Task: estimate the r²SCAN with HSE06 band edges result for the Ca$_{\mathrm{i}}$ defect in tricalcium tungstate in P2$_{1}$/c, monoclinic (in the growth regime where the defect forms most readily) (remark: further charges may be stable).
Answer: formation energy at the VBM for charge state +2 -3.53 eV and formation energy at the VBM for charge state +1 0.17 eV